Q: What does scalar-relativistic r2SCAN give for an isolated pair of neutral Sc and Ga atoms (lowest electronic state found, positive if the Ga end is positive)?
A: The electric dipole moment at an internuclear distance of 0.2 Å is 0.89 D, the electric dipole moment at an internuclear distance of 0.25 Å is -0.65 D, the electric dipole moment at an internuclear distance of 0.3 Å is -1.47 D, the electric dipole moment at an internuclear distance of 0.35 Å is -2.82 D, the electric dipole moment at an internuclear distance of 0.4 Å is -4.10 D and the electric dipole moment at an internuclear distance of 0.45 Å is -1.12 D.

Q: What does HSE06 on r2SCAN+rVV10 geometries give for silicon substituting for zinc at the 180-degree domain wall on (21-30) in wurtzite ZnO (an IDB* broken by a kink at every 2.5 cells, which steps forward by shifting these kinks along, carrying one defect of charge +2 on every 89 Å² of wall) (remark: not checked against measurements; uncorrected for its images' field, which can attract the wall)?
A: The activation energy for the domain wall to step through the defect (easier direction) is 0.930 eV, the activation energy for the domain wall to step through the defect (harder direction) is 0.939 eV, the maximum cumulative energy rise as the domain wall passes the defect, easier direction is 0.930 eV and the overall migration barrier of the domain wall past the defect in the harder direction is 1.048 eV.

Q: What does RPBE + transition-state theory with r2SCAN vibrations give for Si vacancy in CaSi in Cmcm (remark: the same calculation in r2SCAN missed its lab check on diffusion in compounds)?
A: The log10 of the defect diffusion coefficient along the c axis in cm²/s at 300 °C is -8.0.

Task: estimate the r2SCAN result for Mg_Ga-H complex near the a-Al2O3/a-InGaZnO4 interface (at a depth of 2.3 Å in amorphous InGaZnO4 from interface 1) (remark: one site in one model; a metastable level in HSE06; includes a wider rearrangement of the stack; the same calculation in HSE06 missed its lab check).
Answer: ε(+2/+1) − E_VBM, a-InGaZnO4 0.82 eV

Q: What does harmonic transition-state theory on rev-vdW-DF2 give for the elementary step MoOCl3* + * → MoCl3* + O* on tetragonal MoSi2(112) with Si termination (remark: this method missed its lab check on barriers; the saddle has no imaginary mode on a rigid slab; it probably has a faster way to split)?
A: The log10 k_fwd (s⁻¹) at 200 °C is 7.4, the log10 k_fwd (s⁻¹) at 300 °C is 8.4, the log10 k_fwd (s⁻¹) at 400 °C is 9.0, the log10 k_b (s⁻¹ per site, unit coverages) at 300 °C is -1.4 and the reactive sticking coefficient at 300 °C (log10) is 0.0.

Task: estimate the a collision-limit estimate on ωB97M(2)//PBE0-D3(BJ) result for the gas-phase reaction Ti(tBu)Cl3 → TiCl3 + tBu (remark: not checked against measurements).
Answer: log10 of the upper limit to the high-pressure-limit rate constant (s⁻¹) at 200 °C -2.5, log10 of the upper limit to the high-pressure-limit rate constant (s⁻¹) at 300 °C 1.3 and log10 of the upper limit to the high-pressure-limit rate constant (s⁻¹) at 400 °C 4.0

Task: estimate the HSE06 result for F on O's site in amorphous In-Zn oxide (In:Zn = 1:3) (at an O site originally bonded to Zn at 1.98 Å, Zn at 2.03 Å, Zn at 2.04 Å, In at 2.06 Å) (remark: a learned potential made the glass; not checked against measurements; one site in one model).
Answer: incorporation energy of ½F2 into the O vacancy (initial charge 0, final charge +1, Fermi energy at the CBM, negative if exothermic) -4.59 eV and incorporation energy of ½F2 into the O vacancy (initial charge +2, final charge +1, Fermi energy at the CBM, negative if exothermic) -3.95 eV

Q: What does LAK ΔSCF on r2SCAN geometries give for an O atom (neighbours Ga at 1.76 Å (which has 4 O), Ga at 1.81 Å (4 O); 2.56 Å from the defect) at an O vacancy holding one H (charge -1; as H on metal; the missing O was bonded to 3 Ga; nearest metals Ga at 1.5 Å, Ga at 1.7 Å, Ga at 2.2 Å, Ga at 2.9 Å and Ga at 3.4 Å) in Ga2O3 with an amorphous structure (remark: not checked against measurements; a learned potential made the glass; metals trap two of the electrons, and in HSE06 such forms are almost never as stable as charge +1; includes a lasting rearrangement of the glass; without the cell's charged background, about 0.2 eV higher per unit of positive charge)?
A: The oxygen 1s core-level binding energy minus its mean value in the film without defects is -0.85 eV.

Q: What does LAK on r2SCAN geometries give for the nearest metal to an H on metal at an O vacancy holding one H (charge -1; with two electrons trapped on metals) in amorphous InGaO_x (In/Ga = 1/1) (remark: such values missed their lab check; a learned potential made the glass; some sites may ionize in a larger cell; most sites are probably less stable than at charge +1)?
A: The arithmetic mean of the unsigned ⁷¹Ga quadrupole couplings C_Q (eQV_zz/h) at 7 such gallium sites is 14.9 MHz, the smallest magnitude of the ⁷¹Ga quadrupole coupling constant C_Q over 7 sites where the metal is Ga is 8.8 MHz, the maximum absolute ⁷¹Ga quadrupolar coupling constant C_Q among 7 sites where that atom is Ga is 23.7 MHz and the site-to-site variation (1σ) in the magnitude of the ⁷¹Ga nuclear quadrupole coupling constant C_Q among 7 gallium sites is 5.6 MHz.

Q: What does rev-vdW-DF2 give for SiH3SiH2SiH2 adsorbed on Si-terminated MnP-type RhSi(011) (axes b < a < c) (remark: this method missed its lab check)?
A: The energy of formation from SiH4(g) and H2(g) is -1.84 eV.

Task: estimate the rev-vdW-DF2 result for the reaction CH3C(O)CHCHCHCH* + O* → CH2C(O)CHCHCHCH* + OH* on Ir(211) (remark: not checked against measurements).
Answer: reaction energy with each species adsorbed separately -0.35 eV

Q: What does LAK on r2SCAN geometries give for an H atom (of a hydroxyl; nearest O at 1.012 and 1.62 Å; its O has Zn at 2.10 Å (which has 4 O), In at 2.17 Å (5 O), In at 2.27 Å (5 O)) at an O vacancy holding two H (charge +2; as one H on metal and a hydroxyl; the missing O was bonded to 3 In and 1 Zn; nearest metals Zn at 1.9 Å, In at 2.1 Å, In at 2.2 Å, In at 2.4 Å and In at 3.6 Å) in amorphous mixed oxide of indium, gallium and zinc in the atomic proportions 4:1:1 (remark: such values missed their lab check, which had only other elements; a learned potential made the glass)?
A: The ²H quadrupolar coupling constant (C_Q) is 0.161 MHz and the electric field gradient asymmetry parameter is 0.04.

Q: What does r2SCAN give for interstitial Cl in amorphous InGaZnO4 (at a site where it rests at charge -1 as a chloride ion, with Cl bonded to In at 2.64 Å, Zn at 2.64 Å, Fermi level at the conduction band minimum, against ½Cl2) (remark: a learned potential made the glass; not checked against measurements; one site in one model)?
A: The defect formation energy, q = -1 is -1.65 eV.

Q: What does LDA give for B-substituted Pbca Hf0.5Zr0.5O2 (antipolar orthorhombic), B/(all cations) = 6.25%, compensating O vacancy site fraction = 1.56% (zero pressure, one Hf15Zr15B2O63 SQS) (remark: not checked against measurements)?
A: The energy difference from the polar Pca2_1 phase, E − E(Pca2_1) is -3.9 meV per formula unit.

Task: estimate the RPBE-D3//r2SCAN+rVV10 result for AlMe2Cl adsorbed on GaN(0001), with three Cl for every four top Ga atoms (coverage 0.95 per nm², reacted: split into AlCH3Cl2 (with Cl from the surface, unbound) and CH3 (on Ga), 1 Al-C bond opened) (remark: not checked against measurements; the slab has an unscreened polarization field; counts from the monomer, though the vapour can be largely dimers; other products may be lower).
Answer: energy change on reactive adsorption of the gas-phase molecule (negative if exothermic) -0.84 eV

Q: What does RPBE//rev-vdW-DF2 give for the formation of solid molybdenum from Mo(C6H6)2(g) and 6 H2(g) with release of 6 C2H4(g) (remark: this method missed its lab check, putting depositions too far uphill)?
A: The reaction energy without zero-point or thermal corrections is -1.30 eV, the ΔG at 200 °C with each gas at 1 bar is -1.02 eV, the ΔG at 300 °C with each gas at 1 bar is -1.14 eV and the ΔG at 400 °C with each gas at 1 bar is -1.23 eV.

Task: estimate the PBE0-D3(BJ)//ωB97X-D3(BJ) result for the gas-phase dissociative electron attachment e⁻ + ScCl3(SMe2) → ScCl2(SMe2) + Cl⁻ (remark: not checked against measurements).
Answer: thermochemical threshold at 0 K 1.77 eV

Task: estimate the r2SCAN on r2SCAN+rVV10 geometries result for a C atom (in C3H9GeO3; bonded to 3 H and O; one of 3 alike) of reacted Ge(OMe)4 (split into C3H9GeO3 (on Cu) and CH3O (on Cu)) on adsorbate-free Cu(111) (coverage 1.14 × 10¹⁴ cm⁻²) (remark: other products may be lower).
Answer: Bader effective charge of carbon in the ground state 0.55 e

Task: estimate the r2SCAN result for Cu at the [1-210](10-11) STGB in hcp Ru (tilt axis [1-210], boundary plane (10-11)) (most open Ru substitutional site, solute coverage 1/0.66 nm⁻²) (remark: this method missed its lab check).
Answer: dopant or impurity segregation energy, bulk Ru substitutional site as zero (negative if trapped) -0.04 eV

Task: estimate the PBE0-D3(BJ)//ωB97X-D3(BJ) result for the gas-phase dissociative ionization e⁻ + CoBr3 → CoBr2 + Br⁺ + 2 e⁻ (remark: not checked against measurements).
Answer: thermochemical threshold at 0 K 13.23 eV

Q: What does DD-r2SCAN give for the Co_Hf defect in monoclinic HfO2 in #14 (net spin moment: 4 μB for charge -1, 3 μB for charge -2)?
A: The transition level ε(-/2-) measured from the VBM is 2.54 eV and the transition level ε(-/2-) measured down from the CBM is 4.04 eV.

Task: estimate the HSE06 on r2SCAN geometries result for a Ga atom (bonded to 4 O at 1.79 to 1.88 Å) in amorphous In-Ga-Zn oxide (In:Ga:Zn = 2:2:1) (defect-free, quenched sample 4) (remark: such values missed their lab check; a learned potential made the glass; the sign means little, as η is near 1).
Answer: C_Q(⁷¹Ga) -17.3 MHz

Task: estimate the binary-encounter-Bethe (BEB) theory on Hartree-Fock orbitals with an ωB97M-V threshold result for gaseous InMe3(thf) (name: trimethyl(tetrahydrofuran)indium) (remark: not checked against measurements).
Answer: total ionization cross section at an incident electron energy of 10 eV 0.625 Å², total ionization cross section at an incident electron energy of 12 eV 1.41 Å², total ionization cross section at an incident electron energy of 15 eV 3.40 Å², total ionization cross section at an incident electron energy of 20 eV 8.53 Å², total ionization cross section at an incident electron energy of 30 eV 16.2 Å² and total ionization cross section at an incident electron energy of 50 eV 23.0 Å²

Task: estimate the PBE0-D3(BJ) result for the gas-phase reaction Sn(NCO)4 → Sn(NCO)3 + NCO.
Answer: initial-state Sn-N bond length for the ligand that is lost 1.988 Å, total Wiberg-Mayer bond index to the leaving ligand 0.73, compliance-based force constant of the bond that breaks 288 N/m, net Bader charge on the leaving group in the reactant -0.61 e and electronic dissociation energy to unrelaxed fragments 364 kJ mol⁻¹